Simulation summary

RbTlI4 (space group I4mm)
functional: r2SCAN
ε∞: 5.08
lowest zone-center optical phonon frequency: 17 cm-1
maximum phonon frequency ω_max at Γ (with NAC): 160 cm-1

Mg8H15F (space group Cm, No. 8)
functional: HSE06
ε∞: 2.43
lowest zone-center optical phonon frequency: 34 cm-1
maximum phonon frequency ω_max at Γ (with NAC): 1466 cm-1

PbLuCuS3 (space group Cmcm, No. 63)
functional: r2SCAN
ε∞: 8.92
lowest zone-center optical phonon frequency: 5 cm-1
maximum phonon frequency ω_max at Γ (with NAC): 302 cm-1

Na4P2O7 (space group P212121, No. 19)
functional: r2SCAN
ε∞: 2.22
lowest optical phonon frequency: 41 cm-1
maximum phonon frequency ω_max at Γ (with NAC): 1208 cm-1
dielectric factor 1/ε∞ − 1/ε0 in the Fröhlich coupling: 0.276

molybdenum ditelluride (space group R3m, No. 160)
functional: HSE06+D3
ε∞: 16.57
lowest zone-center optical phonon frequency: 131 cm-1
maximum phonon frequency ω_max at Γ (with NAC): 314 cm-1
lab value: MoTe2 (2H, P63/mmc): electronic permittivity = 20.3 (in the basal plane, infrared reflectivity)

BeCN2 (space group Cmc21, No. 36)
functional: r2SCAN
ε∞: 5.06
lowest zone-center optical phonon frequency: 273 cm-1
maximum phonon frequency ω_max at Γ (with NAC): 1620 cm-1
average frequency of the IR-active modes: 691 cm-1

Tl2ThSn2Te5 (space group C2/m, No. 12)
functional: r2SCAN
ε∞: 15.43

lithium hexafluorostannate (space group P-31m, No. 162)
functional: HSE06
ε∞: 2.10
lowest zone-center optical phonon frequency: 173 cm-1
maximum phonon frequency ω_max at Γ (with NAC): 622 cm-1

PdPtP4 (space group P21/c, No. 14)
functional: r2SCAN
ε∞: 22.12
lowest zone-center optical phonon frequency: 128 cm-1
maximum phonon frequency ω_max at Γ (with NAC): 500 cm-1

CaPb2Cl6 (space group Immm, No. 71)
functional: r2SCAN
ε∞: 3.89

sodium tetrachlorozincate (space group I-42m, No. 121)
functional: r2SCAN
ε∞: 2.51
lowest optical phonon frequency: 64 cm-1
maximum phonon frequency ω_max at Γ (with NAC): 308 cm-1
frequency of Na vibrating in phase with its periodic images: 141 cm-1

Bi2(CN2)3 (space group R-3c, No. 167)
functional: r2SCAN
ε∞: 5.17
lowest zone-center optical phonon frequency: -20 cm-1
maximum phonon frequency ω_max at Γ (with NAC): 2200 cm-1
Δn(0): 1.54